DFT results

gas-phase dissociative ionization e⁻ + SnCl3(OEt) → SnCl3 + OEt⁺ (rearranged) + 2 e⁻ by PBE0-D3(BJ)//ωB97X-D3(BJ) (remark: not checked against measurements) → reaction threshold energy from thermochemistry at 0 K 9.24 eV
TiO$_2$ (rutile), (101) film strained 25% of the way to the lattice of RhO2, space group P21/c, the ideal rutile cell's axes, single domain at 0 K and fixed strain by r²SCAN+rVV10 with PBEsol's Born charges and ε∞ (remark: this method missed its lab check; functionals disagree over twofold along one direction; undoped rutile TiO2 comes out much too soft) → directionally averaged static relative permittivity ε$_r$ 287, out-of-plane static dielectric constant 361, ε$_s$ along a 254, static dielectric constant along b 228, ε$_c$(0) 379
TiO$_2$ in the rutile structure with Sn occupying 1 of the Ti sites in 8 formula units, (110) epi layer, fully strained to MoO$_2$, sp. gr. Cm, ideal rutile cell setting, a ≤ b by PBEsol (remark: not checked against measurements; the cell is polar, so this may be a frozen ferroelectric's response; undoped rutile TiO2 comes out much too soft; includes local shifts around the defects) → ionic dipole moment per unit volume from formal charges 7.0 μC/cm²
the Σ11 (110) twist grain boundary in bcc W by r2SCAN (remark: not checked against measurements) → work of separation (W$_{sep}$) 5.60 J m-2
rutile TiO2 with 2 Sc for Ti and 2 F for O in 8 formula units, lowest arrangement found, stress-free, space group P1, the ideal rutile cell's axes a ≤ b by r²SCAN+rVV10 (remark: not checked against measurements) → unit cell parameter a 4.639 Å, b 4.642 Å, c 3.027 Å, formula unit volume V$_{fu}$ 32.60 Å³, largest deviation of α, β or γ from 90° 0.3 deg
amorphous In-Zn-O with In:Zn = 1:1, O atom (bonded to 3 In and 1 Zn; 2.73 Å from the defect) at an O vacancy (charge +2; the missing O was bonded to 3 In and 1 Zn; nearest metals Zn at 2.1 Å, In at 2.4 Å, In at 2.6 Å, In at 2.7 Å and Zn at 2.8 Å) by LAK on r²SCAN geometries (remark: such values missed their lab check; a learned potential made the glass) → ¹⁷O quadrupole coupling constant (C_Q) 2.71 MHz
an extra Sr atom in hydrogenated amorphous silicon carbonitride (SiCN:H) with 39% H, charge +2, Fermi level at mid-gap, mean over cells' lowest sites by PBEsol on r²SCAN geometries (remark: not checked against measurements; the glass is a bond-switching model; the glass settled further in some cells) → heat of solution relative to bulk Sr -0.08 eV, formation energy with μ_Sr set to the energy of an isolated Sr atom -1.89 eV
a-InGaZnO$_4$ (low density, 4.75 g/cc), Ga atom (bonded to 4 O; 2.94 Å from the defect) at an O vacancy (charge 0; the missing O was bonded to 1 In, 2 Ga and 1 Zn; nearest metals Ga at 1.6 Å, In at 2.1 Å, Ga at 2.2 Å, Zn at 2.5 Å and Ga at 2.9 Å) by r2SCAN (remark: such values missed their lab check; a learned potential made the glass) → quadrupole interaction constant C_Q of the ⁷¹Ga nucleus -15.2 MHz, EFG asymmetry parameter η 0.53